Computed values

| compound | symmetry | case | theory | formation enthalpy [eV] |
|---|---|---|---|---|
| Al₂BP₃ | Cm | neutral boron monovacancy (site 2 of 2), 72-atom supercell, referenced to the pure elements | PET-OMat-S (machine-learned potential) | 2.37 |